DFT results

AgZnGaTe3 in I-42d by the study of doping limits (r2SCAN, against HSE06's band edges) -> Fermi-level limit for hole doping, measured upward from the top of the valence band 0.11 eV, n-type doping limit below the conduction band minimum 0.52 eV
B35 CoSn(20-21) surface, NSP calculation by RPBE -> γ_surf 1.08 J/m2
B6P in R-3m by r2SCAN+rVV10 -> density ρ 2.62 g/cm³, ΔE vs. competing phases -185 meV/atom, atomization energy per atom 6.21 eV per atom [lab value: density = 2.6 g/cm³ (rhombohedral)]
Ta5Se2 in I4/mmm by vdW-DF3-opt2 -> interlayer slip barrier per unit area 8.33 meV/Å², sliding barrier ΔE_slide (larger value if there are two inequivalent gaps) 8.33 meV/Å²